Q: What does r²SCAN give for cleavage on the (11-20) plane of SiO2 (space group P3121) (α-quartz structure, a corrugated cut whose sides interlock by 1.05 Å, with O outermost on both sides) (remark: may depend on the slab's thickness; on a k-mesh that may miss the band edges)?
A: The calculated electronic band gap (cleaved without relaxation, surfaces far apart) is 0.00 eV.

Task: estimate the r²SCAN+rVV10 result for MoS₂ (space group P6₃/mmc, No. 194) (2H, uniaxial tensile stress along [101̄0]) (remark: on a k-mesh that may miss the band edges).
Answer: calculated E_gap (tensile strain = 27.5%) 0.32 eV and calculated E_gap (tensile strain = 30%) 0.34 eV

Q: What does HSE06 on r²SCAN geometries give for an ordered alloy with O on 1 of 8 N sites in AlN (space group P63mc) (wurtzite structure, neutral Al8N7O cell of symmetry P1, in tension along [0001], other stresses relaxed) (remark: the cell distorts with no load, and only one orientation of that was followed; a metastable form, as the cell has a lower one with no load; on a coarse k-mesh that may miss the band edges)?
A: The Eg at the highest stress reached in r2SCAN (highest filled to lowest empty state, 0 if the impurity supplies carriers) is 0.00 eV.

Task: estimate the HSE06 on r²SCAN geometries result for CaO (space group Fm3̄m, No. 225) (tensile loading in the [100] direction, uniaxial stress state) (remark: past the first instability in r2SCAN; on a coarse k-mesh that may miss the band edges).
Answer: Eg at σ_max(r2SCAN) 4.74 eV

Q: What does HSE06 on r²SCAN geometries give for SiC (space group F4̄3m, No. 216) ([100] tensile test at a constant confining pressure of 8 GPa, other stresses relaxed, stress and strain measured from the hydrostatically compressed state) (remark: on a coarse k-mesh that may miss the band edges)?
A: The Eg at σ_max(r2SCAN) is 0.00 eV.

Q: What does HSE06 on r²SCAN geometries give for BP (space group F-43m) (in shear on (111) along [1-10], other stresses relaxed) (remark: on a coarse k-mesh that may miss the band edges)?
A: The Eg at σ_max(r2SCAN) is 0.00 eV.

Task: estimate the r²SCAN result for NaCl (space group Fm3̄m, No. 225) (tensile loading in the [111] direction, uniaxial stress state) (remark: on a k-mesh that may miss the band edges; past the first instability in r2SCAN).
Answer: calculated E_gap (tensile strain = 52.5%) 2.68 eV, calculated E_gap (tensile strain = 55%) 2.56 eV, calculated E_gap (tensile strain = 57.5%) 2.46 eV and calculated E_gap (tensile strain = 60%) 2.36 eV

Q: What does r²SCAN give for mode I cleavage on (100) in CdTe (space group F4̄3m, No. 216) (cleaved between atomic layers 1.64 Å apart, one surface Te-terminated and the other Cd-terminated) (remark: on a k-mesh that may miss the band edges)?
A: The calculated Eg (rigid opening δ = 1.05 Å) is 0.00 eV, the calculated Eg (rigid opening δ = 1.4 Å) is 0.00 eV, the calculated Eg (rigid opening δ = 1.9 Å) is 0.00 eV, the calculated Eg (rigid opening δ = 2.6 Å) is 0.00 eV and the calculated Eg (rigid opening δ = 3.6 Å) is 0.00 eV.

Task: estimate the HSE06 on r²SCAN geometries result for AlAs (space group F4̄3m, No. 216) (hydrostatic tensile loading) (remark: on a coarse k-mesh that may miss the band edges).
Answer: Eg at σ_max(r2SCAN) 0.00 eV

Task: estimate the r²SCAN result for CdSe (space group P6₃mc, No. 186) (wurtzite phase, under uniaxial tensile stress in the [101̄0] direction) (remark: on a coarse k-mesh that may miss the band edges).
Answer: Eg at σ_max(r2SCAN) 0.52 eV

Task: estimate the r²SCAN result for an ordered alloy formed by replacing 1 out of every 8 P atoms with As in InP (space group F4̄3m, No. 216) (neutral In₈P₇As supercell, space group F4̄3m, uniaxial tension along [111], all other stress components relaxed) (remark: on a coarse k-mesh that may miss the band edges).
Answer: Eg at the highest stress reached in r2SCAN (highest filled to lowest empty state, 0 if the impurity supplies carriers) 0.00 eV

Q: What does HSE06 on r²SCAN geometries give for MgF₂ (space group P4₂/mnm, No. 136) (rutile structure, shear on the (110) plane in the [001] direction, remaining stresses relaxed to zero) (remark: on a coarse k-mesh that may miss the band edges)?
A: The Eg at σ_max(r2SCAN) is 8.87 eV.

Task: estimate the r²SCAN result for decohesion at a (111) layer of interstitial hydrogen atoms in C (space group Fd3̄m, No. 227) (9.12 H atoms/nm² (1 per 2 primitive surface cells), charge-neutral supercell, cleaved between atomic layers 1.54 Å apart) (remark: the guests' form in the crystal is probably only metastable; on a k-mesh that may miss the band edges).
Answer: calculated electronic band gap (cleaved without relaxation, surfaces far apart) 0.85 eV

Task: estimate the r²SCAN result for ZnS (space group F4̄3m, No. 216) (tensile loading in the [111] direction, uniaxial stress state) (remark: on a k-mesh that may miss the band edges).
Answer: calculated E_gap (tensile strain = 0%) 2.69 eV, calculated E_gap (tensile strain = 1%) 2.64 eV, calculated E_gap (tensile strain = 2.5%) 2.55 eV, calculated E_gap (tensile strain = 5%) 2.37 eV, calculated E_gap (tensile strain = 7.5%) 2.15 eV and calculated E_gap (tensile strain = 10%) 1.94 eV